Li2ZnAl2S5 (P2_1, #4)
functional: r²SCANh
V/N: 19.7 Å³/atom